Computed values

Task: estimate the r2SCAN+rVV10 result for the ligand transfer F* + Si(CH3)4 → CH3* + SiF(CH3)3, which hands CH3 to a top In atom (originally bonded to 3 O and 3 F) on fluorinated bixbyite In2O3(111) with 3.4 F/nm² (cell area 1.78 nm²).
Answer: d_C-In (new bond, product) 2.20 angstrom